First-principles data

* BeCd3SeTe3 (space group No. 156): r2SCAN0 calculated band gap 2.37 eV